With hybrid DFT (HSE06), we obtain for monoclinic Ga2AlAs2Sb (space group Pm) a theoretical maximum bandgap in the neighbourhood of the Fermi energy of 1.086 eV and a theoretical occupied-unoccupied gap of 1.086 eV. Calculations on the point defect Te_P (site 3 of 10) in triclinic BaSi7P10 (space group P1) (site fraction 1/20) with PBEsol+D3(BJ) yield a theoretical maximum bandgap in the neighbourhood of the Fermi energy of 0.574 eV and a theoretical occupied-unoccupied gap of 0.000 eV. Calculations on the point defect Ru_Si in cubic SiN2 (space group Pa-3) (dopant: Ru, 25%) with LAK (remark: doubtful: the moment doesn't fit the electron count, so bands are partly filled on this k-mesh) yield a theoretical maximum bandgap in the neighbourhood of the Fermi energy of 2.079 eV and a theoretical occupied-unoccupied gap of 0.000 eV. With DD-RSH-CAM, we obtain for the point defect N_C in monoclinic LiCO2 (space group P2_1/c) (site fraction 1/8) (remark: doubtful) a theoretical maximum bandgap in the neighbourhood of the Fermi energy of 6.087 eV. Calculations on tetragonal MgSc6SnN8 (space group P-42m) with hybrid DFT (HSE06) yield a theoretical maximum bandgap in the neighbourhood of the Fermi energy of 3.075 eV and a theoretical occupied-unoccupied gap of 3.075 eV. Calculations on monoclinic Mg2Zn4Se3Te3 (space group Cm) with r²SCAN+D4 yield a theoretical maximum bandgap in the neighbourhood of the Fermi energy of 1.824 eV and a theoretical occupied-unoccupied gap of 1.824 eV. Calculations on monoclinic Cd2Zn2Se3Te (space group C2) with DD-PBE0 yield a theoretical maximum bandgap in the neighbourhood of the Fermi energy of 1.659 eV and a theoretical occupied-unoccupied gap of 1.659 eV. Calculations on Cu5Si10GeP14 (space group Cm) with hybrid DFT (HSE06) yield a theoretical maximum bandgap in the neighbourhood of the Fermi energy of 0.517 eV and a theoretical occupied-unoccupied gap of 0.000 eV.